Simulation summary

Within r²SCAN, a neutral Zr-site vacancy (V_{Zr}) (site 1 of 2) in Zr3TaC4 (zirconium tantalum carbide) (No. 166) (32-atom cell, from the pure elements) is found to have a defect formation enthalpy ΔH_f of 8.12 eV.

ZrWCB (No. 160) was studied in GGA-PBE, where its cell length a equals 3.226 Å and its c-axis lattice parameter equals 16.06 Å.

Ge2NPO(010) surface (No. 9) (6.2 Å film) was studied in AM05, where its theoretical VBM–CBM gap equals 1.32 eV.

A neutral H interstitial in IrCu2 (P-3m1) (under -1.5% of biaxial strain in the (0001) plane ({111} on the underlying cubic axes), 27-atom cell, Cu-rich) was studied in GGA-PBE, where its defect formation enthalpy ΔH_f equals 0.41 eV.